| Crystal | Symmetry | Method | Remark | Energy of mixing ΔE$_{mix}$ (reference states: GeTe and SnTe, both in space group R3m) [meV atom⁻¹] |
|---|---|---|---|---|
| SnGe3Te4 | R3m | vdW-DF | doubtful: it includes the strain energy of another functional's geometry | 6.137 |